Calculated properties

Compound, System, Theory, Remark, Result
the reaction Ru(CH2CHCHCH2)(PhEt)* → Ru(PhEt)* + CH2CHCHCH2* on Ru(10-11), PhEt: ethylbenzene, harmonic transition-state theory on RPBE//rev-vdW-DF2, "the barrier may be far too high, as the path may not begin at the reactant's lowest pose; the saddle is mainly another motion than the bond's breaking", "log10 of the forward rate constant in s⁻¹ (200 °C) 7.7; log10 of the forward rate constant in s⁻¹ (300 °C) 8.7; log10 of the forward rate constant in s⁻¹ (400 °C) 9.5; log10 of the backward rate constant in s⁻¹ (300 °C, per site at unit coverages) 3.5; log10 of the reaction probability per collision from the gas (300 °C) 0.0"
the reaction Mo((CH3)3CN)2(N(CH3)2)2* → Mo((CH3)3CN)2(N(CH3)2)* + N(CH3)2* on Mo(110) precovered with 4.6 NH per nm², 1.75 nm² cell, harmonic transition-state theory on r²SCAN+rVV10//rev-vdW-DF2, "the same calculation in rev-vdW-DF2 missed its lab check on clean surfaces' barriers; may be too fast, as any rise to the separated fragments isn't counted", "log10 of the forward rate constant in s⁻¹ (200 °C) 8.5; log10 of the forward rate constant in s⁻¹ (300 °C) 9.3; log10 of the forward rate constant in s⁻¹ (400 °C) 9.9; log10 of the reaction probability per collision from the gas (300 °C, if the layer doesn't block it) 0.0"